Calculated properties

compound	space group	case	functional	result
Zr3CuN	Cmcm	-	r²SCAN	lowest energy change on exchanging the positions of two dissimilar atoms 3.57 eV
LaThB4C2	Pbam	(001) surface	r²SCAN	surface energy γ 1.57 J m-2
La2WReN6	R-3	-	r²SCAN	E_f -1.04 eV atom⁻¹
LaYO2(O2)	P21/m	-	r2SCAN+rVV10	E_f -3.16 eV atom⁻¹
KNaBi2Te4	R-3m	(01-15) surface	r2SCAN+rVV10	surface energy γ 0.38 J m-2
HfV5O14	Pca21	-	r2SCAN+U	volume per atom 16.2 Å^3/atom
Zr2Cd3	I4/mmm	(001) surface	PBEsol	workfunction 3.88 eV
TiGeO4	P2/c	-	r2SCANh	net magnetic moment μ 0.00 μB per atom
La2Cu2Pb	Cmmm	-	r²SCAN	density 8.18 g/cm³; decomposition energy ΔE_d (compound minus competing phases) 62 meV atom⁻¹; E_coh per atom 4.12 eV atom⁻¹; DOS at E_F 0.73 per eV per atom
BaBeO2	Cmce	-	HSEsol	net magnetic moment μ 0.00 μB per atom
Li3MgCd2Te3Br3	Pmn21	(010) face	r²SCAN	surface energy γ 0.17 J m-2
Ti4NbSe8	P-3m1	-	r²SCAN	volume per atom 21.6 Å^3/atom